We ran HSEsol on a neutral Ag vacancy (site 6 of 7) in AuAg12Sn3 [Amm2] (32-atom cell) and found that its N(E) within ~0.4 eV of E_F is 0.258 states/eV per atom.